With DFT-HSE06, we obtain for Al3GeMnSiY3 (No. 174) (spins ferromagnetic) a N(E) within ~0.4 eV of EF of 0.336 states/eV per atom, a spin polarization ratio near the Fermi energy of 5.57 % and a highest spin moment of any atom of 3.608 μ_B. Calculations on Al4CuO8Zn (No. 216) (at 2 GPa) with PBEsol+U yield a N(E) within ~0.4 eV of EF of 0.208 states/eV per atom, a spin polarization ratio near the Fermi energy of -95.41 % and a highest spin moment of any atom of 0.549 μ_B. With DFT-r2SCAN, we obtain for AsBa4In4P3 (No. 6) a N(E) within ~0.4 eV of EF of 0.176 states/eV per atom. With DFT (LDA), we obtain for phosphorus(V) iodide (No. 129) (remark: doubtful) a N(E) within ~0.4 eV of EF of 0.747 states/eV per atom.